compound & system & theory & remark & Fermi contact hyperfine coupling of ⁴⁵Sc [MHz] & anisotropic hyperfine constant b of ⁴⁵Sc (A∥ = a + 2b) [MHz] \\
\hline
4H-SiC & P_C-Sc_Si complex, 4H polytype, charge +1, spin 1/2, on the quasi-cubic site of C and the quasi-cubic site of Si, about Cs symmetry, nucleus: Sc with 4 C at 2.07 to 2.37 Å and 1 P at 2.43 Å, part of the defect, 2.14 Å from the atom with the most spin & HSE06 & transition-metal guests' couplings missed their lab check & 46.4 & 32.4 \\